* MnPt5 (Cmmm): PBEsol (remark: without LO-TO splitting) top optical phonon 219 cm-1
* TlHgInCl₆ (P312): r2SCAN hole mass (harmonic mean over directions) 0.919 m_e